Calculated properties

formula  symmetry  theory  energy of formation [eV per atom]
Sr4CuNi3Ge2Si2  Fmm2  DFT (r2SCAN)  -0.47
ZrGe3  Cmcm  PET-OMat-S (machine-learned potential)  -0.37